Computed values

DD-RSH-CAM run on hexagonal Ca3Ge4 in No. 176, gallium on the germanium site, 6h site at (0.37, 0.06, 0.25) finished: acceptor ionization energy (0/-) = 0.30 eV, (0/-) acceptor level below the conduction band = 0.29 eV
hybrid DFT (HSE06) run on Ta6O13(TeO3)2 in P63/m, interstitial Te (remark: further charges may be stable) finished: (-/2-) double acceptor level above the valence band = 3.08 eV, (-/2-) double acceptor level below the conduction band = 1.25 eV
hybrid DFT (HSE06) run on wurtzite-stannite SnHgAg2Se4, fluorine on the selenium site, 4b site (0.26, 0.16, 0.37) finished: (+/0) donor level above the valence band = 0.48 eV, donor ionization energy (+/0) = 0.00 eV
r²SCAN+rVV10 with HSE06 band edges run on tetragonal TiBa3S5 in No. 140, potassium on the barium site, 8h site at (0.16, 0.66, 0) finished: acceptor ionization energy (0/-) = 0.34 eV, (0/-) acceptor level below the conduction band = 1.86 eV
PBE0 run on beta-gallium sesquioxide, iron on the gallium site finished: (+/0) donor level above the valence band = 1.02 eV, acceptor ionization energy (0/-) = 4.17 eV [experiment: Ga2O3 (β, C2/m): defect level below the conduction band 860 meV (for Fe, deep acceptor, temperature-dependent Hall effect)]
hybrid DFT (HSE06) run on monoclinic Ga2Ca3N4 in No. 15, antisite gallium on the calcium sublattice, 4e site (0, 0.1, 0.25) finished: (+/0) donor level above the valence band = 2.15 eV, donor ionization energy (+/0) = 1.03 eV, acceptor ionization energy (0/-) = 2.17 eV, (0/-) acceptor level below the conduction band = 1.01 eV
r²SCAN with HSE06 band edges run on KH in Fm-3m, interstitial Li finished: (+/0) donor level above the valence band = 4.36 eV, donor ionization energy (+/0) = 0.14 eV
DFT (r2SCAN) run on sapphire (aluminum(III) oxide), oxygen self-interstitial next to fluorine on the oxygen site (remark: the host may rearrange around F_O–O_i(+1); F_O–O_i(-1) has rearranged away from the named sites) finished: (+/-) transition level above the valence band = 1.77 eV
DD-RSH-CAM run on α-zinc diphosphide in No. 96, germanium on the phosphorus site, 8b site (0.18, 0.7, 0.44) finished: (+/0) donor level above the valence band = 0.35 eV, donor ionization energy (+/0) = 1.81 eV, acceptor ionization energy (0/-) = 0.91 eV, (0/-) acceptor level below the conduction band = 1.25 eV
r²SCAN with HSE06 band edges run on orthorhombic Cu2BaSe2, hydrogen in an interstitial position finished: (+/0) donor level above the valence band = 0.52 eV, donor ionization energy (+/0) = 1.17 eV, acceptor ionization energy (0/-) = 0.86 eV, (0/-) acceptor level below the conduction band = 0.83 eV
DD-RSH-CAM run on CuAlTe2 in I-42d, Te vacancy (remark: further charges may be stable) finished: (2+/0) transition level above the valence band = 0.27 eV, (2+/0) transition level below the conduction band = 2.31 eV, (0/2-) transition level above the valence band = 1.58 eV, (0/2-) transition level below the conduction band = 0.99 eV
r²SCAN with HSE06 band edges run on LaTaO4 in Cmc21, Ta on La's site (remark: The perfect crystal gains by a distortion that a defect or a carrier set off in another calculation, so it is probably unstable at 0 K, and these numbers are for the undistorted form) finished: (2+/+) double donor level above the valence band = 4.34 eV, (2+/+) double donor level below the conduction band = 0.57 eV